Simulation summary

DFT (r2SCAN) run on Bi4BrNbO8 [Pbcn] finished: volume = 16 Å³ per atom
DFT (r2SCAN) run on Na2S2Zn [P2_1/c] finished: volume = 21 Å³ per atom
DFT (r2SCAN) run on cubic Laves phase Be2Ti finished: volume = 11 Å³ per atom
DFT (r2SCAN) run on Bi2Co2NbSc [Pmn2_1] finished: volume = 19 Å³ per atom
r²SCAN+rVV10 run on Cs3Hg2CdBr9 [P-3m1] finished: volume = 34 Å³ per atom
DFT (r2SCAN) run on La3GaC [C2/m] finished: volume = 27 Å³ per atom
r²SCAN+rVV10 run on AuBa12Pt5 [C2/m] finished: volume = 45 Å³ per atom
r²SCAN+rVV10 run on BeHP [C2/m] finished: volume = 13 Å³ per atom
r²SCAN+rVV10 run on C14H6Cl2CuN2O8 [P-1] finished: volume = 12 Å³ per atom
DFT (r2SCAN) run on Li4O6RhSb [C2] finished: volume = 9 Å³ per atom
DFT (r2SCAN) run on CuMnOSe [P4/nmm] finished: volume = 17 Å³ per atom
r²SCAN+U run on MnO3Pb [C2/c] finished: volume = 12 Å³ per atom
DFT (r2SCAN) run on AgIr3Sc4 [R-3m] finished: volume = 17 Å³ per atom
DFT (r2SCAN) run on AlCu4Zr5 [P4/mmm] finished: volume = 18 Å³ per atom
DFT (r2SCAN) run on Ca2FeIr3Si4 [P-4m2] finished: volume = 17 Å³ per atom
DFT (r2SCAN) run on AuBi2Pd6 [C2/m] finished: volume = 17 Å³ per atom